Calculated properties

orthorhombic RbCs2F3 (Immm, orthorhombic) / r2SCAN / theoretical least direct gap: 6.15 eV